{"compound": "Cu2NbZn3", "space_group": "No. 123", "system": "Cd replacing Zn (14-fold site), 1-in-12 replacement", "method": "DFT-PBEsol", "density of states within about 0.4 eV of the Fermi energy [states/eV per atom]": 0.357}
{"compound": "AgInZr2", "space_group": "No. 123", "system": "neutral O interstitial, 32-atom supercell", "method": "HSEsol", "density of states within about 0.4 eV of the Fermi energy [states/eV per atom]": 0.612}
{"compound": "B3TaV", "space_group": "No. 63", "system": "neutral B on the vanadium site, 50-atom supercell", "method": "DFT (r2SCAN)", "density of states within about 0.4 eV of the Fermi energy [states/eV per atom]": 0.297}
{"compound": "BaMgZn2", "space_group": "R-3m", "method": "DFT (r2SCAN)", "density of states within about 0.4 eV of the Fermi energy [states/eV per atom]": 0.675}
{"compound": "Rh3Ni", "space_group": "Pm-3m", "method": "hybrid DFT (HSE06)", "remark": "doubtful: the cell isn't fully relaxed", "density of states within about 0.4 eV of the Fermi energy [states/eV per atom]": 0.703, "spin polarization near the Fermi level [%]": -18.71, "maximum site-projected spin moment [μ_B]": 1.139}
{"compound": "YScSe2", "space_group": "P-3m1", "method": "DFT-PBEsol", "density of states within about 0.4 eV of the Fermi energy [states/eV per atom]": 0.634}
{"compound": "GaRu2Sc4Sn", "space_group": "No. 166", "system": "Al replacing Ga, 1-in-4 replacement", "method": "optB86b-vdW", "density of states within about 0.4 eV of the Fermi energy [states/eV per atom]": 0.525}
{"compound": "CuGa2Ir2NiTi2", "space_group": "No. 115", "method": "DFT-PBEsol", "density of states within about 0.4 eV of the Fermi energy [states/eV per atom]": 0.721}
{"compound": "Se2V", "space_group": "No. 194", "system": "neutral vanadium vacancy (site 1 of 2), 36-atom supercell", "method": "r2SCAN+D3(BJ)-ATM", "density of states within about 0.4 eV of the Fermi energy [states/eV per atom]": 0.453, "spin polarization near the Fermi level [%]": 23.77, "total magnetic moment per cell [μ_B]": 9.051, "maximum site-projected spin moment [μ_B]": 1.243}
{"compound": "Ni6AgS8", "space_group": "R-3", "system": "Se substituting for S (next to 1 Ag and 3 Ni), 1 in 16", "method": "SOGGA", "density of states within about 0.4 eV of the Fermi energy [states/eV per atom]": 0.584}
{"compound": "AuBi2Ni", "space_group": "No. 164", "system": "neutral Bi vacancy, 36-atom supercell", "method": "DFT (r2SCAN)", "remark": "doubtful", "density of states within about 0.4 eV of the Fermi energy [states/eV per atom]": 0.491}
{"compound": "rock-salt AsU", "system": "Si replacing As, 1-in-16 replacement", "method": "DFT (r2SCAN)", "density of states within about 0.4 eV of the Fermi energy [states/eV per atom]": 1.446, "spin polarization near the Fermi level [%]": 68.97, "total magnetic moment per cell [μ_B]": 38.74, "maximum site-projected spin moment [μ_B]": 2.345}
{"compound": "IrMo2Rh", "space_group": "No. 25", "system": "neutral Mo on the Rh site, 32-atom supercell", "method": "hybrid DFT (HSE06)", "density of states within about 0.4 eV of the Fermi energy [states/eV per atom]": 0.653}
{"compound": "AuMg4Pd3", "space_group": "No. 166", "system": "neutral Pd on the Au site, 32-atom supercell", "method": "HISS", "density of states within about 0.4 eV of the Fermi energy [states/eV per atom]": 0.283}
{"compound": "Co3Zn", "space_group": "No. 187", "system": "Ni replacing Co (next to 12 Co), 16.7% Ni-doped", "method": "DFT (r2SCAN)", "density of states within about 0.4 eV of the Fermi energy [states/eV per atom]": 0.739, "spin polarization near the Fermi level [%]": -61.64, "total magnetic moment per cell [μ_B]": 9.466, "maximum site-projected spin moment [μ_B]": 1.938}
{"compound": "NiAs-type CuSn", "system": "Re replacing Sn, 1-in-16 replacement", "method": "LAK", "density of states within about 0.4 eV of the Fermi energy [states/eV per atom]": 0.374}
{"compound": "Pd5AgSi", "space_group": "P4/mmm", "system": "Pb substituting for Ag, 1 in 4", "method": "hybrid DFT (HSE06)", "density of states within about 0.4 eV of the Fermi energy [states/eV per atom]": 0.288}
{"compound": "Pt2Sc4Zn", "space_group": "No. 166", "system": "Ti replacing Sc (11-fold site), 1-in-16 replacement", "method": "hybrid DFT (HSE06)", "density of states within about 0.4 eV of the Fermi energy [states/eV per atom]": 0.517}
{"compound": "AuCu3Ga4Sc4", "space_group": "No. 6", "method": "DFT-PBEsol", "density of states within about 0.4 eV of the Fermi energy [states/eV per atom]": 0.578, "formation energy referenced to the Pnma phases of ScCuGa and ScAuGa [meV per atom]": 4.97}
{"compound": "AlMo2PtTiW3", "space_group": "No. 1", "method": "WC", "density of states within about 0.4 eV of the Fermi energy [states/eV per atom]": 0.906}
{"compound": "Nb3SnS6", "space_group": "P6322", "system": "V substituting for Nb (site 2 of 2), 1 in 12", "method": "GFN1-xTB (tight binding)", "density of states within about 0.4 eV of the Fermi energy [states/eV per atom]": 0.832}
{"compound": "Cr4Ga", "space_group": "No. 87", "system": "vanadium replacing Cr, 12.5% V-doped", "method": "BLYP", "remark": "doubtful: the average over energy may be far from the value at the Fermi level itself, and can even change the other way", "density of states within about 0.4 eV of the Fermi energy [states/eV per atom]": 0.801}
{"compound": "AsAu3Mg4", "space_group": "No. 166", "system": "Cd replacing Au (14-fold site), 1-in-12 replacement", "method": "DFT-PBEsol", "density of states within about 0.4 eV of the Fermi energy [states/eV per atom]": 0.287}
{"compound": "Nb2S7SeSn2", "space_group": "No. 156", "system": "neutral S on the Sn site (site 2 of 2), 36-atom supercell", "method": "rVV10", "density of states within about 0.4 eV of the Fermi energy [states/eV per atom]": 0.380}
{"compound": "4Hb-Se2Ta", "space_group": "No. 194", "system": "Ru replacing Ta (site 2 of 2), 1-in-12 replacement", "method": "HSE06+D3(BJ)", "density of states within about 0.4 eV of the Fermi energy [states/eV per atom]": 0.311}
{"compound": "Ba2Pd4Sb3Sn", "space_group": "No. 21", "system": "Ni replacing Pd (site 2 of 3), 1-in-12 replacement", "method": "DFT (LDA)", "density of states within about 0.4 eV of the Fermi energy [states/eV per atom]": 0.544}
{"compound": "AsSn4Te7", "space_group": "No. 164", "method": "optB88-vdW", "density of states within about 0.4 eV of the Fermi energy [states/eV per atom]": 0.440}
{"compound": "N4Ti3Zr5", "space_group": "No. 25", "system": "neutral Ti on the Zr site (site 3 of 4), 36-atom supercell", "method": "DFT-PBEsol", "density of states within about 0.4 eV of the Fermi energy [states/eV per atom]": 0.555}
{"compound": "HfIrRh2", "space_group": "No. 123", "system": "Co replacing Rh, 1-in-16 replacement", "method": "r2SCAN+rVV10", "density of states within about 0.4 eV of the Fermi energy [states/eV per atom]": 0.789, "spin polarization near the Fermi level [%]": -1.95}
{"compound": "MgFe6P4", "space_group": "P-6m2", "system": "O substituting for P (6-fold site), 1 in 12", "method": "DFT-PBEsol", "density of states within about 0.4 eV of the Fermi energy [states/eV per atom]": 1.032, "spin polarization near the Fermi level [%]": -16.89, "total magnetic moment per cell [μ_B]": 6.335, "maximum site-projected spin moment [μ_B]": 1.239}
{"compound": "InLaZn", "space_group": "No. 12", "method": "r2SCAN+D3(BJ)", "density of states within about 0.4 eV of the Fermi energy [states/eV per atom]": 0.574}
{"compound": "CuTaZn2", "space_group": "No. 99", "system": "In replacing Zn (next to 4 Ta and 8 Zn), 1-in-16 replacement", "method": "DFT-PBEsol", "density of states within about 0.4 eV of the Fermi energy [states/eV per atom]": 0.387}